Calculated properties

Task: estimate the HSE06 + transition-state theory with r²SCAN prefactors result for interstitial H in amorphous In-Sn-Zn oxide (In:Sn:Zn = 3:1:2) (mean over sites) (remark: a learned potential made the glass; not checked against measurements; in r2SCAN it would probably ionise first at some sites; a larger cell would probably lower r2SCAN's barrier at some sites; leaves out hops that are too fast for the theory, which lowers the mean).
Answer: order of magnitude (log10) of the per-second rate of the lowest-barrier H hop among the metals at 400 °C, charge state -1 7.2